{"formula": "Si(100)-(2×1):Br with one Br per dimer Si atom", "case": "one impact of a neutral 15 eV Ar atom, incident along the normal, aimed at a point 0.1 Å from the highest atom, which is Br, on a line that passes 0.10 Å from Br 2.1 Å above the top and 0.70 Å from Si at the top, slab at 0 K, depths below the host's highest atom, negative above it", "xc": "r2SCAN molecular dynamics", "remark": "one trajectory, not a mean", "depth of the projectile (at 1.3 fs) [Å]": -5.99, "depth of the projectile (at 8.9 fs) [Å]": -5.34, "depth of the projectile (at 16.6 fs) [Å]": -4.69, "depth of the projectile (at 24.8 fs) [Å]": -4.05, "depth of the projectile (at 33 fs) [Å]": -3.66, "depth of the projectile (at 48.1 fs) [Å]": -3.93}
{"formula": "bare W(100)", "case": "one impact of a neutral 25 eV He atom, incident along the normal, on a line that passes 1.19 Å from W at the top and 1.11 Å from W 1.5 Å below the top, slab at 0 K, depths below the host's highest atom, negative above it", "xc": "r2SCAN molecular dynamics", "remark": "one trajectory, not a mean", "depth of the projectile (at 0.4 fs) [Å]": -3.27, "depth of the projectile (at 2.2 fs) [Å]": -2.62, "depth of the projectile (at 4.1 fs) [Å]": -1.97, "depth of the projectile (at 6 fs) [Å]": -1.32, "depth of the projectile (at 8 fs) [Å]": -0.68, "depth of the projectile (at 10.2 fs) [Å]": -0.06}